First-principles data

We ran rev-vdW-DF2 on the (100) surface of Ti2SiGe3 (C2) (8.7 Å film) and found that its density of states within about 0.2 eV of the Fermi level is 0.558 states/eV per atom.
We ran GGA-PBE on a (110)-oriented surface of B2 RuTi (8.7 Å thick film) and found that its density of states within about 0.2 eV of the Fermi level is 0.737 states/eV per atom.
When a (110)-oriented surface of tetragonal ZrHfC2 (P4/mmm) (9.3 Å thick film) is calculated with revPBE, the density of states within about 0.2 eV of the Fermi level is 0.173 states/eV per atom.
We ran PW91 on the (10-10) surface of MgScPtSi (P63mc) (3.7 Å film) and found that its density of states within about 0.2 eV of the Fermi level is 1.064 states/eV per atom.
When the (110) surface of rock-salt ScS (Fm-3m) (7.3 Å film) is calculated with LDA, the density of states within about 0.2 eV of the Fermi level is 0.633 states/eV per atom.
When a (100)-oriented surface of tetragonal Pd2LaSb2 (P4/nmm) (9.3 Å thick film) is calculated with r²SCAN (remark: doubtful), the density of states within about 0.2 eV of the Fermi level is 0.447 states/eV per atom.
We ran GGA-PBEsol on a (010)-oriented surface of orthorhombic CrTaHfN3 (Imm2) (6.5 Å thick film) and found that its density of states within about 0.2 eV of the Fermi level is 0.399 states/eV per atom, its spin polarisation near the Fermi level is -17.08 % and its largest spin moment on one atom is 2.643 μB.
When RuNiGe2 (P21) is calculated with GGA-PBEsol (remark: doubtful), the density of states within about 0.2 eV of the Fermi level is 0.194 states/eV per atom.